{"formula": "loss of a C atom from CCCC* to the Rh(111) surface, leaving CCC* + C*", "xc": "RPBE//rev-vdW-DF2", "remark": "not checked against measurements", "reaction energy relative to isolated adsorbed species, without coadsorbate interactions [eV]": -0.28}
{"formula": "bare cobalt(0001)", "case": "MoO2Cl2 adsorbed on a full inhibitor layer of (dimethylamino)trimethylsilane (bound by SiMe3(NMe2) → SiC5H14N* + ½ H2; 2.0 per nm²), 1.47 nm² supercell, gas pressure 10 Pa", "xc": "transition-state theory on optB88-vdW//r²SCAN+rVV10", "remark": "not checked against measurements; with estimated vibrations", "base-10 logarithm of the equilibrium fractional coverage of the intact adsorbate at 400 °C, without reactions": 0.0}
{"formula": "HfO2 in the monoclinic P21/c phase with cation-site fractions of 6.25% Gd and 6.25% Sc and a compensating O-site vacancy fraction of 3.12%", "case": "unstressed, disorder represented by a single Hf28Gd2Sc2O62 quasirandom cell", "xc": "r²SCAN+rVV10", "monoclinic angle β [deg]": 98.9, "cell volume divided by the number of cation sites [Å^3]": 34.70}
{"formula": "AsH(SH) + H⁻ channel of DEA to gaseous AsH2(SH)", "xc": "PBE0-D3(BJ)//ωB97X-D3(BJ)", "remark": "not checked against measurements", "thermochemical onset at 0 K [eV]": 2.19}